DFT results

| formula | symmetry | case | expt. | method | result |
|---|---|---|---|---|---|
| fluorite-type MgF2 | Fm-3m | - | MgF2 (P42/mnm): band gap = 12.2 eV | hybrid DFT (HSE06) | calculated band gap 8.7 eV |
| hexagonal Sc2ZrN3 | P63/mmc | - | - | DFT (r2SCAN) | formation energy -2.1 eV per atom |
| monoclinic Li3ScHfO5 | Cm | - | - | DFT (r2SCAN) | formation energy -3.1 eV per atom |
| hexagonal AgCuGa2O4 | P-6m2 | - | - | DFT (r2SCAN) | magnetic moment 0.0 μB per atom |
| orthorhombic Sc2TiO5 | Cmcm | - | - | hybrid DFT (HSE06) | calculated least direct gap 5.08 eV; density 3.64 g/cm³; energy above competing phases 7 meV/atom |
| BaSnSb2 | I4/mcm | - | - | hybrid DFT (HSE06) | calculated band gap 0.0 eV |
| monoclinic Sc2O2Te | P21/m | - | - | hybrid DFT (HSE06) | calculated least direct gap 2.51 eV |
| orthorhombic Li3SbSe4(201) surface | Pna21 | - | - | r2SCAN+rVV10 | surface energy 0.4 J/m² |
| cubic Mg6GeSe8 | Fm-3m | - | - | DFT (r2SCAN) | magnetic moment 0.0 μB per atom |
| ZnGeSe3 | P2221 | - | - | r2SCAN+rVV10 | magnetic moment 0.0 μB per atom |
| tetragonal TiAuHg2(001) surface | P4/nmm | - | - | DFT (r2SCAN) | work function 4.2 eV |
| YPd | Pm-3m | - | - | DFT (r2SCAN) | volume 21 Å³ per atom |
| NiIrGa3 | P3m1 | - | - | DFT (r2SCAN) | formation energy -0.4 eV per atom |
| monoclinic MgRuGa2 | P21/c | - | - | DFT (r2SCAN) | volume 16 Å³ per atom |
| tetragonal CaCoRuSi2 | I-4m2 | - | - | DFT (r2SCAN) | bulk modulus 122 GPa |
| SrIrGa4 | Pmma | (001) surface | - | DFT (r2SCAN) | surface energy 0.9 J/m² |
| BC2N | Cm | - | BC2N (cubic): bulk modulus = 282 GPa | DFT (r2SCAN) | bulk modulus 137 GPa |
| monoclinic BaAg2SiSe2S2 | C2 | - | - | DFT (r2SCAN) | formation energy -1.0 eV per atom |
| rhombohedral Y3NiPd | R-3 | - | - | DFT (r2SCAN) | density 6.09 g/cm³; energy above competing phases 28 meV/atom; cohesive energy 4.72 eV/atom; states at Fermi level 1.05 per eV per atom |
| tetragonal MgCdHfTe4 | I-4 | - | - | r2SCAN+rVV10 | shear modulus 11 GPa; Young's modulus 28 GPa |
| TiVO4(OH) | Cc | (010) surface | - | r2SCAN+U+rVV10 | surface energy 0.9 J/m² |
| orthorhombic WFeSi | Pnma | - | - | DFT (r2SCAN) | largest atomic moment 2.08 μB; magnetisation 0.00 T; size of the spin polarisation at Fermi level 0.00 %; lead of parallel spins over the best other order -45 meV per magnetic atom |
| trigonal BeCN2 | P-3c1 | - | - | a learned potential, on slabs that it relaxed and DFT didn't | mean surface energy of the equilibrium shape, from slabs that a learned potential relaxed and DFT didn't 0.56 J/m²; share of the equilibrium shape on its main form of face, from slabs that a learned potential relaxed and DFT didn't 82 %; flatness of the equilibrium shape, from slabs that a learned potential relaxed and DFT didn't 1; elongation of the equilibrium shape, from slabs that a learned potential relaxed and DFT didn't 4.14; sphericity of the equilibrium shape, from slabs that a learned potential relaxed and DFT didn't 0.75 |
| monoclinic Rb2BeSiTe2Se2 | C2/c | - | - | r2SCAN+rVV10 | elongation of the equilibrium shape 1; flatness of the equilibrium shape 1.44; share of the equilibrium shape on its main form of face 29 %; mean surface energy of the equilibrium shape 0.30 J/m²; formation energy of a 5 nm particle -0.836 eV per atom; sphericity of the equilibrium shape 0.90 |